Calculated properties

| compound | case | theory | remark | result |
|---|---|---|---|---|
| amorphous CaMgSi2O6 | one Ar atom, at one cell's bottleneck, in a ring of 2 Mg, 4 Si and 6 O atoms, centred 1.27 Å from the nearest atom of the undisturbed glass, closest contact Ar to O 2.69 Å | rev-vdW-DF2 on r2SCAN+rVV10 geometries | not checked against measurements; a learned potential made the glass; bonds of the glass change; the top is approximate, as no saddle converged | barrier to permeation (highest point of the easiest path through the glass, relative to the free gas) 2.23 eV; barrier to diffusion (highest point of the easiest path through the glass, relative to the lowest site) 1.79 eV |
| Si-rich a-SiN:H with 13 at.% H (Si52N56H16 model) | one H2 molecule, at one cell's bottleneck, in a ring of 6 Si and 4 N atoms, centred 1.81 Å from the nearest atom of the undisturbed glass, closest contact H to N 1.81 Å | r2SCAN+rVV10 | not checked against measurements; the glass is a bond-switching model | barrier to permeation (highest point of the easiest path through the glass, relative to the free gas) 1.41 eV; barrier to diffusion (highest point of the easiest path through the glass, relative to the lowest site) 1.53 eV; zero-point correction to the barrier to permeation 0.15 eV |
| Y2Si2O7 with an amorphous structure | one Ar atom, at one cell's bottleneck, in a ring of 2 Y, 3 Si and 5 O atoms, centred 1.6 Å from the nearest atom of the undisturbed glass, closest contact Ar to O 2.55 Å | rev-vdW-DF2 on r2SCAN+rVV10 geometries | not checked against measurements; a learned potential made the glass; bonds of the glass change; a lower path may be missing | barrier to permeation (highest point of the easiest path through the glass, relative to the free gas) 3.00 eV; barrier to diffusion (highest point of the easiest path through the glass, relative to the lowest site) 2.42 eV |
| SnO2 with an amorphous structure | one H2 molecule | PBE0-D3(BJ) on r2SCAN+rVV10 geometries | not checked against measurements; a learned potential made the glass; for the intact gas, which may also react with the glass; in some cells a lower path may be missing | barrier to permeation (highest point of the easiest path through the glass, relative to the free gas, median over 5 cells) 1.93 eV; barrier to diffusion (highest point of the easiest path through the glass, relative to the lowest site, median over 5 cells) 1.79 eV |
| Si44O66 model of amorphous SiOₓ with x = 1.5 | one N2 molecule, at one cell's bottleneck, in a ring of 6 Si and 6 O atoms, centred 1.96 Å from the nearest atom of the undisturbed glass, closest contact N to O 2.44 Å | rev-vdW-DF2 on r2SCAN+rVV10 geometries | not checked against measurements; the glass is a bond-switching model | barrier to permeation (highest point of the easiest path through the glass, relative to the free gas) 1.69 eV; barrier to diffusion (highest point of the easiest path through the glass, relative to the lowest site) 2.01 eV |
| amorphous Na2Si2O5 | one H2 molecule, at one cell's bottleneck, in a ring of 3 Na, 3 Si and 6 O atoms, centred 0.63 Å from the nearest atom of the undisturbed glass, closest contact H to O 1.94 Å | r2SCAN+rVV10 | not checked against measurements; a learned potential made the glass; bonds of the glass change; the top is approximate, as no saddle converged | barrier to permeation (highest point of the easiest path through the glass, relative to the free gas) 0.79 eV; barrier to diffusion (highest point of the easiest path through the glass, relative to the lowest site) 0.96 eV; zero-point correction to the barrier to permeation 0.14 eV |
| Zr2Al2O7 with an amorphous structure | one Ar atom, at one cell's bottleneck, in a ring of 4 Al, 1 Zr and 5 O atoms, centred 1.76 Å from the nearest atom of the undisturbed glass, closest contact Ar to O 2.34 Å | r2SCAN on r2SCAN+rVV10 geometries | not checked against measurements; a learned potential made the glass; bonds of the glass change; a lower path may be missing | barrier to permeation (highest point of the easiest path through the glass, relative to the free gas) 5.85 eV; barrier to diffusion (highest point of the easiest path through the glass, relative to the lowest site) 4.29 eV |
| Al2O3 with an amorphous structure | one triplet O2 molecule, single-cell bottleneck, center-to-nearest-atom distance 1.63 Å in the pristine glass, closest approach 2.02 Å between O and Al | r2SCAN+rVV10 | not checked against measurements; a learned potential made the glass; bonds of the glass change; the search can miss sites where the gas takes an electron or reacts; for the intact gas, which may also react with the glass; what the saddle joins is unconfirmed; the gas is partly an ion, which semilocal DFT favours; some of the gas's spin passes to the glass; the barrier is only a lower bound for its path; a lower path may be missing; the top is approximate, as no saddle converged | barrier to permeation (highest point of the easiest path through the glass, relative to the free gas) 4.30 eV; barrier to diffusion (highest point of the easiest path through the glass, relative to the lowest site) 3.91 eV; zero-point correction to the barrier to permeation 0.07 eV |
| borosilicate glass with four B to 15 Si (modelled as Si30B8O72) | one HF molecule, at one cell's bottleneck, in a ring of 8 Si and 8 O atoms, centred 1.85 Å from the nearest atom of the undisturbed glass, closest contact H to O 1.63 Å | r2SCAN on r2SCAN+rVV10 geometries | not checked against measurements; the glass is a bond-switching model | barrier to permeation (highest point of the easiest path through the glass, relative to the free gas) 0.08 eV; barrier to diffusion (highest point of the easiest path through the glass, relative to the lowest site) 0.52 eV |
| amorphous GeSe2 | one HCl molecule, at one cell's bottleneck, in a ring of 10 Ge and 10 Se atoms, centred 2.49 Å from the nearest atom of the undisturbed glass, closest contact H to Se 2.03 Å | r2SCAN on r2SCAN+rVV10 geometries | not checked against measurements; a learned potential made the glass | barrier to permeation (highest point of the easiest path through the glass, relative to the free gas) 0.50 eV; barrier to diffusion (highest point of the easiest path through the glass, relative to the lowest site) 0.72 eV |
| TiO2 with an amorphous structure | one triplet O2 molecule, at one cell's bottleneck, in a ring of 4 Ti and 4 O atoms, centred 1.95 Å from the nearest atom of the undisturbed glass, closest contact O to Ti 2.26 Å | rev-vdW-DF2 on r2SCAN+rVV10 geometries | not checked against measurements; a learned potential made the glass; bonds of the glass change; the search can miss sites where the gas takes an electron or reacts; the gas is partly an ion, which semilocal DFT favours; a lower path may be missing | barrier to permeation (highest point of the easiest path through the glass, relative to the free gas) 3.11 eV; barrier to diffusion (highest point of the easiest path through the glass, relative to the lowest site) 2.14 eV |
| Ga2O3 with an amorphous structure | one N2 molecule | rev-vdW-DF2 on r2SCAN+rVV10 geometries | not checked against measurements; a learned potential made the glass; for the intact gas, which may also react with the glass; in some cells one of the path's saddles is unconfirmed, so the barrier may be too low, or a lower path may be missing, or the barrier is only a lower bound for its path | barrier to permeation (highest point of the easiest path through the glass, relative to the free gas, median over 5 cells) 4.18 eV; barrier to diffusion (highest point of the easiest path through the glass, relative to the lowest site, median over 5 cells) 3.34 eV |
| ZrSiO4 with an amorphous structure | one triplet O2 molecule, at one cell's bottleneck, in a ring of 1 Zr, 5 Si and 6 O atoms, centred 1.55 Å from the nearest atom of the undisturbed glass, closest contact O to Zr 2.33 Å | r2SCAN+rVV10 | not checked against measurements; a learned potential made the glass; the search can miss sites where the gas takes an electron or reacts; a lower path may be missing | barrier to permeation (highest point of the easiest path through the glass, relative to the free gas) 1.98 eV; barrier to diffusion (highest point of the easiest path through the glass, relative to the lowest site) 2.19 eV; zero-point correction to the barrier to permeation 0.07 eV |
| amorphous GeO2 | one H2O molecule, at one cell's bottleneck, in a ring of 9 Ge and 9 O atoms, centred 2.26 Å from the nearest atom of the undisturbed glass, closest contact H to O 1.86 Å | r2SCAN on r2SCAN+rVV10 geometries | not checked against measurements; a learned potential made the glass; a lower path may be missing | barrier to permeation (highest point of the easiest path through the glass, relative to the free gas) 0.04 eV; barrier to diffusion (highest point of the easiest path through the glass, relative to the lowest site) 0.77 eV |
| GeS2 with an amorphous structure | one Ne atom | rev-vdW-DF2 on r2SCAN+rVV10 geometries | not checked against measurements; a learned potential made the glass; in some cells the top is approximate, as no saddle converged, or the barrier is only a lower bound for its path | barrier to permeation (highest point of the easiest path through the glass, relative to the free gas, median over 5 cells) 0.29 eV |
| Hf2Si2O5N2 with an amorphous structure | one H2 molecule | r2SCAN+rVV10 | not checked against measurements; a learned potential made the glass; in some cells what the saddle joins is unconfirmed, or the barrier is only a lower bound for its path | barrier to permeation (highest point of the easiest path through the glass, relative to the free gas, median over 5 cells) 1.01 eV; barrier to permeation with zero-point energy (highest point of the easiest path through the glass, relative to the free gas, median over 5 cells) 1.16 eV; barrier to diffusion (highest point of the easiest path through the glass, relative to the lowest site, median over 5 cells) 1.13 eV; barrier to diffusion with zero-point energy (highest point of the easiest path through the glass, relative to the lowest site, median over 5 cells) 1.12 eV |
| MgAl2O4 with an amorphous structure | one He atom | r2SCAN+rVV10 | not checked against measurements; a learned potential made the glass | barrier to permeation (highest point of the easiest path through the glass, relative to the free gas, median over 5 cells) 1.55 eV; barrier to permeation with zero-point energy (highest point of the easiest path through the glass, relative to the free gas, median over 5 cells) 1.64 eV; barrier to diffusion (highest point of the easiest path through the glass, relative to the lowest site, median over 5 cells) 1.29 eV; barrier to diffusion with zero-point energy (highest point of the easiest path through the glass, relative to the lowest site, median over 5 cells) 1.32 eV |
| a-SiO2 with OH:Si = 1:6 (Si36O75H6 cell) | one NO molecule, at one cell's bottleneck, in a ring of 6 Si and 6 O atoms, centred 1.96 Å from the nearest atom of the undisturbed glass, closest contact N to O 2.40 Å | PBE0-D3(BJ) on r2SCAN+rVV10 geometries | not checked against measurements; the glass is a bond-switching model; the search can miss sites where the gas takes an electron or reacts | barrier to permeation (highest point of the easiest path through the glass, relative to the free gas) 1.25 eV; barrier to diffusion (highest point of the easiest path through the glass, relative to the lowest site) 1.55 eV |
| HfAl2O5 with an amorphous structure | one Ne atom | r2SCAN+rVV10 | not checked against measurements; a learned potential made the glass; in some cells the top is approximate, as no saddle converged, or what the saddle joins is unconfirmed, or the barrier is only a lower bound for its path | barrier to permeation (highest point of the easiest path through the glass, relative to the free gas, median over 5 cells) 2.82 eV; barrier to permeation with zero-point energy (highest point of the easiest path through the glass, relative to the free gas, median over 5 cells) 2.87 eV; barrier to diffusion (highest point of the easiest path through the glass, relative to the lowest site, median over 5 cells) 2.34 eV; barrier to diffusion with zero-point energy (highest point of the easiest path through the glass, relative to the lowest site, median over 5 cells) 2.35 eV |
| As2Se3 with an amorphous structure | one He atom, single-cell bottleneck, center-to-nearest-atom distance 1.68 Å in the pristine glass, closest approach 2.70 Å between He and As | r2SCAN on r2SCAN+rVV10 geometries | not checked against measurements; a learned potential made the glass; a lower path may be missing | barrier to permeation (highest point of the easiest path through the glass, relative to the free gas) 0.60 eV; barrier to diffusion (highest point of the easiest path through the glass, relative to the lowest site) 0.53 eV |
| LaAlO3 with an amorphous structure | one Ne atom, at one cell's bottleneck, in a ring of 1 Al, 3 La and 4 O atoms, centred 1.43 Å from the nearest atom of the undisturbed glass, closest contact Ne to O 2.36 Å | PBE0-D3(BJ) on r2SCAN+rVV10 geometries | not checked against measurements; a learned potential made the glass; bonds of the glass change; the top is approximate, as no saddle converged | barrier to permeation (highest point of the easiest path through the glass, relative to the free gas) 2.23 eV; barrier to diffusion (highest point of the easiest path through the glass, relative to the lowest site) 1.91 eV |
| TiSi2O6 with an amorphous structure | one NH3 molecule, at one cell's bottleneck, in a ring of 1 Ti, 7 Si and 8 O atoms, centred 1.71 Å from the nearest atom of the undisturbed glass, closest contact H to O 1.98 Å | PBE0-D3(BJ) on r2SCAN+rVV10 geometries | not checked against measurements; a learned potential made the glass; a lower path may be missing | barrier to permeation (highest point of the easiest path through the glass, relative to the free gas) 0.73 eV; barrier to diffusion (highest point of the easiest path through the glass, relative to the lowest site) 2.44 eV |
| Al3O3N with an amorphous structure | one Ne atom, at one cell's bottleneck, in a ring of 6 Al, 3 N and 3 O atoms, centred 1.12 Å from the nearest atom of the undisturbed glass, closest contact Ne to Al 2.12 Å | r2SCAN+rVV10 | not checked against measurements; a learned potential made the glass; bonds of the glass change; the top is approximate, as no saddle converged | barrier to permeation (highest point of the easiest path through the glass, relative to the free gas) 3.47 eV; barrier to diffusion (highest point of the easiest path through the glass, relative to the lowest site) 2.92 eV; zero-point correction to the barrier to permeation 0.05 eV |
| WO3 with an amorphous structure | one H2 molecule | r2SCAN on r2SCAN+rVV10 geometries | not checked against measurements; a learned potential made the glass; its cells are open ones, with large voids; in some cells a lower path may be missing, or the top is approximate, as no saddle converged | barrier to permeation (highest point of the easiest path through the glass, relative to the free gas, median over 3 cells) -0.01 eV |
| normal-density SiO2 continuous random network generated by bond switching | one HF molecule, at one cell's bottleneck, in a ring of 8 Si and 8 O atoms, centred 1.98 Å from the nearest atom of the undisturbed glass, closest contact H to O 1.60 Å | PBE0-D3(BJ) on r2SCAN+rVV10 geometries | not checked against measurements; the glass is a bond-switching model | barrier to permeation (highest point of the easiest path through the glass, relative to the free gas) 0.21 eV; barrier to diffusion (highest point of the easiest path through the glass, relative to the lowest site) 0.70 eV |
| Si40O70 model of amorphous SiOₓ with x = 1.75 | one HF molecule, single-cell bottleneck, center-to-nearest-atom distance 2.72 Å in the pristine glass, closest approach 2.05 Å between H and O | r2SCAN+rVV10 | not checked against measurements; the glass is a bond-switching model | barrier to permeation (highest point of the easiest path through the glass, relative to the free gas) -0.25 eV; barrier to diffusion (highest point of the easiest path through the glass, relative to the lowest site) 0.43 eV; zero-point correction to the barrier to permeation 0.03 eV |
| La2Si2O7 with an amorphous structure | one He atom, at one cell's bottleneck, in a ring of 3 La, 1 Si and 4 O atoms, centred 1.54 Å from the nearest atom of the undisturbed glass, closest contact He to O 2.30 Å | r2SCAN on r2SCAN+rVV10 geometries | not checked against measurements; a learned potential made the glass; bonds of the glass change | barrier to permeation (highest point of the easiest path through the glass, relative to the free gas) 0.96 eV; barrier to diffusion (highest point of the easiest path through the glass, relative to the lowest site) 0.95 eV |
| ZrO2 with an amorphous structure | one triplet O2 molecule, at one cell's bottleneck, in a ring of 4 Zr and 4 O atoms, centred 1.69 Å from the nearest atom of the undisturbed glass, closest contact O to O 2.18 Å | rev-vdW-DF2 on r2SCAN+rVV10 geometries | not checked against measurements; a learned potential made the glass; bonds of the glass change; the search can miss sites where the gas takes an electron or reacts; for the intact gas, which may also react with the glass; the gas is partly an ion, which semilocal DFT favours; some of the gas's spin passes to the glass; a lower path may be missing | barrier to permeation (highest point of the easiest path through the glass, relative to the free gas) 3.84 eV; barrier to diffusion (highest point of the easiest path through the glass, relative to the lowest site) 2.96 eV |
| amorphous MgSiO3 | one triplet O2 molecule, at one cell's bottleneck, in a ring of 1 Mg, 4 Si and 5 O atoms, centred 1.8 Å from the nearest atom of the undisturbed glass, closest contact O to Mg 2.14 Å | rev-vdW-DF2 on r2SCAN+rVV10 geometries | not checked against measurements; a learned potential made the glass; the search can miss sites where the gas takes an electron or reacts; a lower path may be missing | barrier to permeation (highest point of the easiest path through the glass, relative to the free gas) 2.81 eV; barrier to diffusion (highest point of the easiest path through the glass, relative to the lowest site) 2.78 eV |